## reaction Al(N(CH3)2)* + H* → Al* + HN(CH3)2* on Al-terminated Ni2Al3(10-11)
optB88-vdW//rev-vdW-DF2 results
remark: this method puts whole depositions too far uphill
ΔE_rxn (species adsorbed separately): 0.21 eV

## pristine Rh(111) slab, band of the antisymmetric deformation of CH3 bonded to N (the higher in wavenumber of 2 such; 2 modes per cell) at the reacting site before the step NMe2* + H* → HNMe2 (earlier: HNMe2 dissociates at a bond to H), slab model with a cell area of 1.0 nm²
r²SCAN+rVV10 results
remark: such values missed their lab check in r2SCAN+rVV10
harmonic wave number of the lowest-energy mode in the band: 1451 1/cm
max. harmonic freq. in the band: 1469 1/cm